Calculated properties

HfSn₂S₆ (space group No. 162) | r2SCAN+D3(BJ) | average volume per atom 23.1 Å³/atom
ScAl2N3 (space group I-4m2), at 10 GPa | DD-r2SCANH | calculated smallest direct gap 4.183 eV
FrOsF₆ (space group No. 166), (10-10) in-plane biaxial strain of +2%, no out-of-plane cell relaxation | hybrid DFT (HSE06) | maximum site-projected spin moment 1.729 μB | strain energy 1.167 meV atom⁻¹ | average in-plane normal stress (+ tensile, − compressive) 0.426 GPa
Li4AuNI2 (space group Immm) | PBEsol+U | incompressibility 32 GPa
Sc₂ZnSnO₆ (space group No. 146), uniaxial strain ε = +2% along [0001] | DFT (PBEsol) | lowest optical phonon frequency at Γ (imaginary shown as negative) 99.35 1/cm | average ε_∞ 4.753 | n_∞ (orientational average) 2.180 | double refraction (n_e − n_o) -0.035
CsRbCu₄V₂S₈ (space group No. 6) | DFT (PBEsol) | formation enthalpy -0.88 eV per atom
LaY₃In₄O₁₂ (space group No. 6) | DD-r2SCANH | calculated VBM–CBM gap 5.28 eV
PbZn₄Se₅ (space group No. 44) | PBEsol+D3(BJ) (remark: doubtful: it includes the strain energy of another functional's geometry) | formation enthalpy -0.47 eV per atom